{"formula": "amorphous Al₂O₃ film surface with an areal OH density of 7.2/nm²", "case": "reaction [C6H6N]* + Mo(C6H6)2 → [C6H6N]Mo(C6H6)* + C6H6 at a full inhibitor layer of aniline (bound by aniline + OH* → C6H6N* + H2O; 4.5 per nm²), 1.11 nm² cell, gas at 10 Pa", "xc": "transition-state theory on r2SCAN+rVV10", "remark": "not checked against measurements; one patch of a glass that a learned potential made; the slab has a lower form; with estimated vibrations", "E_a,des of the gaseous product at 250 °C (Arrhenius) [eV]": 0.22, "log10 of the frequency factor for desorption of the gaseous product in s⁻¹ at 250 °C": 15.1, "log10[k_des(product) (s⁻¹)] at 250 °C": 13.0}
{"formula": "amorphous SiO₂ film surface with an areal OH density of 4.1/nm²", "case": "reaction [C4H9O3P]H* + Ru(EtCp)(dmpd) → [C4H9O3P]Ru(EtCp)* + Hdmpd (Ru(EtCp)(dmpd) = (2,4-dimethylpentadienyl)(ethylcyclopentadienyl)ruthenium) at a full inhibitor layer of butylphosphonic acid (bound by BuPO3H2 + OH* → PC4H10O3* + H2O; 3.4 per nm²), 1.45 nm² cell, gas at 10 Pa", "xc": "transition-state theory on rev-vdW-DF2//r2SCAN+rVV10", "remark": "not checked against measurements; one patch of a glass that a learned potential made; the separated products may be too high; the slab has a lower form; with estimated vibrations", "E_a,des of the gaseous product at 250 °C (Arrhenius) [eV]": 1.49, "log10[k_des(product) (s⁻¹)] at 250 °C": -0.2}
{"formula": "β-Si3N4(0001) with 6.0 OH and 6.0 NH per nm²", "case": "reaction Ru(dmbd)(CO)3 → Ru(dmbd)(CO)2* + CO (Ru(dmbd)(CO)3 = tricarbonyl(2,3-dimethylbutadiene)ruthenium), 1.50 nm² cell, gas at 10 Pa", "xc": "transition-state theory on optB88-vdW//r2SCAN+rVV10", "remark": "not checked against measurements; the slab has a lower form; with estimated vibrations", "E_a,des of the gaseous product at 250 °C (Arrhenius) [eV]": 0.15, "log10[k_des(product) (s⁻¹)] at 250 °C": 11.7}
{"formula": "amorphous HfO₂ film surface with an areal OH density of 6.7/nm²", "case": "reaction OH* + iPrOH → OiPr* + H2O (iPrOH = isopropanol), 1.19 nm² cell, gas at 10 Pa", "xc": "transition-state theory on HSE06-D3(BJ)//r2SCAN+rVV10", "remark": "not checked against measurements; one patch of a glass that a learned potential made", "E_a,des of the gaseous product at 250 °C (Arrhenius) [eV]": 0.77, "log10[k_des(product) (s⁻¹)] at 250 °C": 8.7}